Simulation summary

AM05 predicts that HfNbPt$_{14}$ in Cmmm has an average DOS within approximately ±0.4 eV of the Fermi level of 0.879 states/eV per atom.

HSE06+D3 gives an isolated sheet of AgCrFO$_3$ in C2/m (1-layer) an electron affinity (EA) of 5.0 eV.

HSE06 hybrid DFT gives the (100) surface plane of Gd$_2$Te$_3$ (gadolinium(III) telluride) in Pnma (film 11.9 angstroms in thickness) a maximum site-projected spin moment of 7.088 μB.

r2SCAN meta-GGA gives a neutral vacant Cu site in BiCoCuSn in P3m1 (36-atom supercell, referenced to the pure elements) a ΔE$_f$ of 0.4 eV.

HSE06 hybrid DFT predicts that Ge$_2$I$_8$K$_3$Rb in Amm2 has a ρ of 3.644 g cm⁻³, an average nearest-neighbor distance of 3.125 Å, an a-axis length of 8.287 Å, a lattice parameter b of 8.285 Å, a c-axis lattice parameter of 18.10 Å and an average nearest-neighbor distance around Rb (CN = 9) of 3.979 Å.

r2SCAN meta-GGA gives the (11-20) surface of HfAuAl in P63/mmc (8.9 Å film) an average nearest-neighbor distance of 2.691 Å, a film thickness (nucleus to nucleus) of 7.043 Å and a smallest interatomic separation of 2.504 Å.

r2SCAN meta-GGA predicts that W substituting for Al in AlCTi$_3$ in R$\bar{3}$m (1 of 7 replaced) has an a-axis length of 5.898 Å, a c-axis lattice parameter of 7.228 Å, an average distance from the dopant site to its 12 nearest neighbors of 2.905 Å and an atomic volume change ΔΩ/Ω$_0$ of 0.333 %.

r2SCAN meta-GGA predicts that Al substituting for Si in BaSe$_3$Si in C2/m (1 of 8 replaced) has an a-axis length of 11.41 Å, a lattice parameter b of 9.568 Å, a c-axis lattice parameter of 5.325 Å, an average distance from the dopant site to its 4 nearest neighbors of 2.369 Å and an atomic volume change ΔΩ/Ω$_0$ of -0.416 %.

r2SCAN meta-GGA gives the (10$\bar{1}$0) surface plane of CrIr$_2$Pd in R$\bar{3}$m (film 7.7 angstroms in thickness) a surface energy per unit area of 2.6 J m-2.

HSE06 hybrid DFT gives C substituting for N (site 8 of 8) in Hf$_2$N$_8$TaZr$_5$ in P1 (1 of 16 replaced) an average DOS within approximately ±0.4 eV of the Fermi level of 0.209 states/eV per atom.

PET-MAD-S 1.6 (machine-learned potential) predicts that the (110) surface plane of Ag$_5$Mg$_4$Sn in P4/mmm (film 4.8 angstroms in thickness) has a surface energy per unit area of 0.8 J m-2.

DFT (PBEsol) gives Zn substituting for Ga (4-fold site) in Ga$_3$Ir$_4$NiY$_2$ in C222 (1 of 9 replaced) an energy of substitution of 0.7 eV.

r2SCAN+D3(BJ)-ATM predicts that Mg$_5$Pd$_4$Sn in P4/mmm has an average DOS within approximately ±0.2 eV of the Fermi level of 0.310 states/eV per atom.

PET-OMat-S (machine-learned potential) gives Au$_2$CaSn$_2$Sr in P$\bar{3}$m1 a lowest ω$_{opt}$(Γ) (< 0 if imaginary) of 27.68 1/cm.

MS2 predicts that Cd substituting for Pt in PtIn2 in Fm-3m (12.5% Cd) has an average DOS within approximately ±0.4 eV of the Fermi level of 0.401 states/eV per atom.

PET-OMat-S (machine-learned potential) predicts that the (110) surface of AuCu2Zn in Pmmm (4.4 Å film) has a surface energy per unit area of 0.9 J m-2.

r2SCAN meta-GGA predicts that Rh substituting for Co in inverse Heusler Mn2CoGa in F-43m (1 in 8) has an average DOS within approximately ±0.4 eV of the Fermi level of 0.409 states/eV per atom, a degree of spin polarisation around E$_F$ of 7.36 %, a M$_{tot}$ per cell of 64.04 μB and a maximum site-projected spin moment of 3.731 μB.

DFT (PBEsol) predicts that Mg$_2$PtSr in R3m has an elastic constant C$_{13}$ of 23.55 GPa, an elastic constant C$_{33}$ of 47.54 GPa, an elastic constant C$_{44}$ of 15.01 GPa, a ν$_H$ of 0.328, a longitudinal sound velocity v$_l$ (polycrystalline) of 3.411 km/s and a polycrystalline shear wave velocity of 1.727 km/s.

MACE-MPA-0 (machine-learned potential) predicts that N$_3$OZr$_6$ in R3 has a K$_0$ of 195 GPa.

r2SCAN meta-GGA gives the (11$\bar{2}$0) surface plane of AsAu$_2$Ba$_2$Sn in P$\bar{6}$m2 (film 4.6 angstroms in thickness) an average DOS within approximately ±0.2 eV of the Fermi level of 0.585 states/eV per atom.

HSE06 hybrid DFT gives Mo substituting for Ti (4-fold site) in Ti8C4N in R-3m (1 in 16) an average DOS within approximately ±0.4 eV of the Fermi level of 0.350 states/eV per atom.

HSE06 hybrid DFT predicts that Cr substituting for vanadium (site 2 of 3) in PdV$_5$ in C2/m (1 of 20 replaced) has an average DOS within approximately ±0.4 eV of the Fermi level of 0.625 states/eV per atom.

r2SCAN meta-GGA predicts that Cu$_2$LaSbSn in Cmme has an average DOS within approximately ±0.4 eV of the Fermi level of 0.194 states/eV per atom.

DFT-LDA predicts that the (100) surface plane of Ni$_3$Sr$_2$ in Immm (film 4.2 angstroms in thickness) (remark: doubtful: it includes the strain energy of another functional's geometry) has a surface energy per unit area of 1.1 J m-2.

HSE06 hybrid DFT gives Au$_4$BiSbSr$_4$ in P4/m (remark: doubtful: it includes the strain energy of another functional's geometry) a formation enthalpy of -0.7 eV/atom.

HSE06 hybrid DFT gives the (110) surface plane of Co$_2$Rb$_2$RhS$_4$ in Fmmm (film 7.4 angstroms in thickness) a calculated E$_g$ of 0.4 eV.

r2SCAN meta-GGA predicts that cubic ErPdCu₄ in F-43m (remark: doubtful: the cells may be in different spin or electronic states, so their differences needn't come from the stated change) has an average DOS within approximately ±0.4 eV of the Fermi level of 1.090 states/eV per atom, a degree of spin polarisation around E$_F$ of -58.16 % and a maximum site-projected spin moment of 2.785 μB.

DFT (PBEsol) predicts that Nb substituting for Au in A15 AuTa$_3$ (Nb doping level: 12.5%) has an average DOS within approximately ±0.4 eV of the Fermi level of 1.010 states/eV per atom.

HISS gives a sheet of PdPS in Pbcn (1 layer) an electron affinity (EA) of 4.1 eV.

r2SCAN meta-GGA gives Zr2N2O in C2/m a formation enthalpy of -2.4 eV/atom.

HSE06 hybrid DFT gives the (100) surface plane of BiPd$_8$Pt$_2$ in C2/m (film 6.9 angstroms in thickness) an average DOS within approximately ±0.2 eV of the Fermi level of 0.592 states/eV per atom.

HISS gives the (100) surface plane of Ca$_2$CrN$_3$ in P$\bar{1}$ (film 4.7 angstroms in thickness) a calculated E$_g$ of 2.3 eV.